Simulation summary

crystal & case & theory & remark & result \\
\hline
GaN(0001) with Cl:Ga(top) = 3:4 & ligand transfer Cl* + Zn(C2H5)2 → C2H5* + ZnCl(C2H5), which hands C2H5 to a top Ga atom (originally bonded to 3 N and 2 Cl), cell area 1.05 nm² & HSE06-D3(BJ)//r2SCAN+rVV10 & r2SCAN+rVV10 missed its lab check on barriers; the polar slab has an unscreened field & E_a from the initial state of the path 0.85 eV; E_TS relative to the separated reactants 0.31 eV; activation energy of the reverse reaction, measured from the adsorbed products 1.21 eV; overall activation energy with desorption included, taken as the largest climb from any state to a later one 0.85 eV \\
F-doped silicon oxide (SiOF) with 7 at.% F (amorphous Si36F8O68 model) & reaction Si-O + HBr → Si-Br + H-O of one molecule with one Si-O bond, lowest identified by screening such bonds & r2SCAN on r2SCAN+rVV10 geometries & the same calculation in r2SCAN+rVV10 missed its lab check on reaction energies; the glass is a bond-switching model & reaction energy ΔE referenced to the isolated molecule and the bare glass, negative if favorable 0.09 eV \\